{"formula": "cubic diamond (C)", "case": "vacancy neighboring a substitutional Sn atom, charge 0, spin 1, about D3d symmetry, nucleus: C with 3 C at 1.51 Å and 1 Sn at 2.09 Å, with the most spin, mean of 6 alike", "xc": "PBEsol on HSE06 geometries", "A_iso(¹³C) [MHz]": 29.9, "dipolar ¹³C hyperfine coupling constant T (A∥ = a_iso + 2T) [MHz]": 12.8, "atomic spin population (Voronoi partitioning) [electrons]": 0.217}
{"formula": "3C-SiC", "sg": "F-43m", "case": "Al dopant on a Si site neighboring an Al dopant on a Si site, 3C polytype, charge -1, spin 1/2, about C2v symmetry, nucleus: C with 4 Si at 1.88 to 1.90 Å, 6.17 Å from the atom with the most spin, mean of 2 alike", "xc": "PBEsol on HSE06 geometries", "A_iso(¹³C) [MHz]": 3.18, "dipolar ¹³C hyperfine coupling constant T (A∥ = a_iso + 2T) [MHz]": 2.79, "atomic spin population (Voronoi partitioning) [electrons]": 0.025}